Computed values

We ran LDA on Ni₂AuIn (#123) and found that its DOS near EF (about ±0.2 eV) is 0.312 states/eV per atom.
When Ba₂TiNbO₆ (#225) is calculated with r²SCAN+D3(BJ)-ATM, the atomic volume is 13.2 Å³ per atom.
We ran HSE06 on ordered InP₀.₇₅Sb₀.₂₅ (#156) and found that its formation energy is -0.26 eV per atom.
When Sr₂PtI (#11) is calculated with HSE12, the theoretical band-gap energy is 0.00 eV.
When SrSiTeO₆ (#188) is calculated with LDA (remark: doubtful: it includes the strain energy of another functional's geometry), the formation energy is -2.53 eV per atom.
When Sr₂Ag₃Al (#8) (on the lattice of Sr2Zn3Al) is calculated with r²SCAN+SOC, the theoretical band-gap energy is 0.00 eV.
We ran LDA on Cd₆S₃Se₂Te (#115) (remark: doubtful) and found that its reciprocal of the direction-averaged inverse hole effective mass is 0.153 m0.
When Mg₂ScTaO₆ (#146) (+1.5% biaxial strain in the (0001) plane) is calculated with r2SCAN, the (0001) out-of-plane strain is -1.050 %.
We ran CHGNet 0.3.0 (machine-learned potential) on AcInF₆ (#166) (at 8 GPa) and found that its atomic volume is 13.4 Å³ per atom.
We ran MACE-MPA-0 (machine-learned potential) on La₂InCuSi₂ (#187) and found that its C44 is 45.11 GPa, its isotropic Poisson ratio (VRH) is 0.249, its longitudinal sound velocity vl (polycrystalline) is 4.501 km s⁻¹, its polycrystalline shear wave velocity is 2.600 km s⁻¹ and its Debye temperature from elastic constants is 299.0 K.
We ran PBEsol on GeSi8C (R3m) (on the lattice of SnSi8C) (remark: without LO-TO splitting) and found that its highest-frequency Γ mode without LO–TO splitting is 691 cm-1.
When AgHg₂InS₄ (#8) is calculated with PET-OMat-S (machine-learned potential), the G_VRH is 15.59 GPa, the polycrystalline Young's modulus (Hill) is 42.22 GPa, the isotropic Poisson ratio (VRH) is 0.354, the longitudinal sound velocity vl (polycrystalline) is 3.397 km s⁻¹, the polycrystalline shear wave velocity is 1.617 km s⁻¹ and the Debye temperature from elastic constants is 182.4 K.
When La₃AgN₃ (#123) is calculated with LDA (remark: doubtful: it includes the strain energy of another functional's geometry), the formation energy is -1.28 eV per atom.
We ran PET-MAD-S 1.6 (machine-learned potential) on Mg2Pb2SnS5 (R3m) (at 2 GPa) and found that its atomic volume is 21.9 Å³ per atom.
We ran r2SCAN on AgHfSb (#129) and found that its ρ is 9.726 g/cm^3, its mean NN distance is 2.896 Å, its a-axis length is 4.548 Å, its unit cell dimension c is 6.737 Å and its mean distance between the silver site and the 9 closest atoms is 3.090 Å.
We ran PBEsol on LuPd2Si2 (I4/mmm) and found that its ρ(300 K) is 15.9 μΩ·cm.
When Hf₂MoCu (#225) is calculated with r2SCAN, the C44 is 72.37 GPa, the isotropic Poisson ratio (VRH) is 0.321, the longitudinal sound velocity vl (polycrystalline) is 4.430 km s⁻¹, the polycrystalline shear wave velocity is 2.275 km s⁻¹ and the Debye temperature from elastic constants is 293.1 K.
When BaV2PdO8 (P-3) (+2% biaxial strain in the (11-20) plane) is calculated with r2SCAN, the unit cell dimension c is 7.563 Å, the ρ is 4.492 g/cm^3, the mean NN distance is 1.831 Å, the minimum first-shell coordination distance d_min of V is 1.659 Å, the distance from vanadium to the furthest atom in its first coordination sphere is 1.737 Å and the (112̄0) out-of-plane strain is -1.101 %.
When HfPbSi2CGe3 (Cm) is calculated with HSE06, the DOS near EF (about ±0.2 eV) is 0.068 states/eV per atom.
We ran SevenNet-0 (machine-learned potential) on Zr₂Co₂NiIr (#12) and found that its atomic volume is 14.6 Å³ per atom.
When δ′-Ti₂N (+2% biaxial strain in the (001) plane, other dimensions held) is calculated with PET-OMat-S (machine-learned potential), the lowest zone-center optical phonon frequency (negative if imaginary) is 194.6 cm-1.
When TiNbMn₂ (#123) is calculated with PBEsol, the formation energy is -0.24 eV per atom.
We ran HSE06 on CaAuZn₂Sn (#107) and found that its atomic volume is 21.9 Å³ per atom.
When Ru₂Ir₃Ag (#123) is calculated with PBEsol, the atomic volume is 14.2 Å³ per atom.
When PS2 (C2) is calculated with SCAN+rVV10, the atomic volume is 23.1 Å³ per atom.
We ran r2SCAN on TiMnSn₂O₈ (#71) and found that its ρ is 5.911 g/cm^3, its mean NN distance is 1.942 Å, its a-axis length is 6.128 Å, its b is 6.525 Å, its unit cell dimension c is 6.579 Å and its mean distance between the manganese site and the 6 closest atoms is 1.923 Å.
We ran LDA on KHIBr (#186) and found that its theoretical band-gap energy is 3.77 eV.
We ran DD-r²SCANH+SOC on Cu₂Ga₂Se₃Te (#5) and found that its theoretical band-gap energy is 1.14 eV.
When TiMoNbC₃ (#5) is calculated with r²SCAN+SOC, the atomic volume is 10.5 Å³ per atom.
When KAgCdSeS (P-1) is calculated with PBEsol, the polycrystalline shear wave velocity is 1.268 km s⁻¹ and the Debye temperature from elastic constants is 141.8 K.
We ran PBEsol on RuSi₂ (#225) and found that its atomic volume is 14.9 Å³ per atom.
We ran LAK on GaB₃N₃P (#160) (remark: doubtful: it includes the strain energy of another functional's geometry) and found that its formation energy is -0.47 eV per atom.